SrCoO2F (space group P21/m) / r²SCAN+U / magnetization M 0.0 μB per atom
Sn4WSiO9 (space group I-4) / r2SCAN / magnetization M 0.0 μB per atom
Rb2KZrTeBrF4 (space group I4mm) / r2SCAN / magnetization M 0.0 μB per atom
Y2Ge (space group P-62m) / r2SCAN / magnetization M 0.7 μB per atom
Fe11O16 (space group Cc) / r²SCAN+U / magnetization M 0.0 μB per atom
Mn2VS4 (space group C2/m) / r²SCAN+rVV10 (remark: the magnetic order is undecided) / magnetization M 0.5 μB per atom
Fe2SBr2 (space group F222) / r²SCAN+rVV10 / magnetization M 0.0 μB per atom
AgZn3ScSe5 (space group Pmn21) / r²SCAN+rVV10 / magnetization M 0.0 μB per atom
ordered Cd0.5Zn1.5AsI (space group C2) / HSE06 / magnetization M 0.0 μB per atom
Y6CrGe (space group P21/m) / r2SCAN / magnetization M 0.0 μB per atom
Rh5AuC4 (space group P3) / r2SCAN / magnetization M 0.0 μB per atom
Y2SnSe4 (space group R-3m) / r²SCAN+rVV10 / magnetization M 0.0 μB per atom
Cr5Mn4FeH10 (space group P4/m) / r2SCAN / magnetization M 0.0 μB per atom
Sc6AgGaC2 (space group Fm-3m) / PBEsol / magnetization M 0.2 μB per atom
HgReCl6 (space group P3112) / r²SCAN+rVV10 / magnetization M 0.0 μB per atom
Ag2CrV3S8 (space group R3m) / r²SCAN+rVV10 / magnetization M 0.5 μB per atom